When the (010) surface plane of N2OSiZr (space group Cc) (11.5 Å thin film) is calculated with HSE06, the IP is 6.86 eV.
We ran HSE06@PBE on a sheet of PbBr2 (space group P3m1) (1 layer) and found that its IP is 7.54 eV.
We ran HSE03 on a free-standing 2D crystal of PtSSe and found that its IP is 6.36 eV.
When the (100) surface plane of As3Ga2In (space group Imm2) (8.1 Å thin film) is calculated with HSE06@PBE, the IP is 5.26 eV.
We ran PBEsol on the (11-20) surface plane of SSeZn2 (space group R3m) (3.9 Å thin film) and found that its IP is 5.94 eV.
When the (010) surface of Al2PAs (space group Cm) (17.9 Å film) is calculated with PBEsol, the IP is 5.51 eV.
When the (11-20) surface plane of Si3Sn (space group R3m) (10.2-Å-thick slab passivated with hydrogen) is calculated with LDA, the IP is 4.73 eV.
We ran vdW-DF2 on a free-standing 2D crystal of AlGa3Se2Te2 (remark: doubtful) and found that its IP is 5.09 eV.
We ran HSE06 on a free-standing 2D crystal of B3NP2 (space group Cmcm) (2-layer-thick film) and found that its IP is 4.75 eV.
We ran HSE06 on the (001) surface plane of rock-salt caesium iodide (7.6 Å thin film) and found that its IP is 6.16 eV. In the lab, CsI (Pm-3m) shows an ionisation energy of 6.4 eV (photoemission threshold).
We ran PBE on a sheet of BiSbSe3 (remark: doubtful) and found that its IP is 5.60 eV.
We ran PBE0@PBE on the (100) surface plane of GaIn2N3 (space group Cmc21) (15.6 Å thin film) and found that its IP is 6.25 eV.
We ran r2SCAN+D3(BJ) on a free-standing 2D crystal of 24H-cadmium diiodide (3-layer-thick film) and found that its IP is 6.60 eV.
We ran PBE+D3 on a free-standing 2D crystal of Al2SSe (space group P63mc) (1 monolayer) (remark: doubtful) and found that its IP is 6.01 eV.
When the (0001) surface plane of Y2O3 (yttrium sesquioxide) (space group R-3c) (10.1 Å thin film) is calculated with PBE, the IP is 3.52 eV.
When the (0001) surface plane of CO2 (carbon dioxide) (space group P3121) (7.7 Å thin film) is calculated with r2SCAN, the IP is 9.68 eV.
When the (10-10) surface plane of MgS (magnesium monosulfide) (space group P63mc) (10.5 Å thin film) is calculated with HSE06@PBE, the IP is 5.04 eV.
We ran HSE06@PBE on a sheet of 3R-MoSe2 (space group R3m) (3 layers) (remark: doubtful) and found that its IP is 5.12 eV.
When the (010) surface plane of Al2As2GaP (space group Imm2) (6.0 Å thin film) is calculated with PBE, the IP is 5.35 eV.
We ran PBE on the (11-20) surface plane of Al2CS (space group R-3m) (9.6 Å thin film) and found that its IP is 4.75 eV.
When a free-standing 2D crystal of ZrMo2O8 (zirconium(IV) molybdate) (space group P-3m1) (1 monolayer) is calculated with LDA, the IP is 9.10 eV.
When the (010) surface plane of CdO2Zn (space group Pmc21) (6.0 Å thin film) is calculated with LDA, the IP is 6.48 eV.
We ran PBE on the (001) surface of KSbS2 (space group C2/c) (11.9 Å film) and found that its IP is 4.78 eV.
When the (100) surface plane of BaZnOS (barium zinc oxysulfide) (space group Cmcm) (7.8 Å thin film) is calculated with HSEsol, the IP is 5.32 eV.